SOGGA11 gives a Zn-for-In substitution (ZnIn) in indium gallium antimonide InGa₅Sb₆ in P1 (1/4 substitution) (remark: doubtful: it includes the strain energy of another functional's geometry) a substitution energy of -0.15 eV.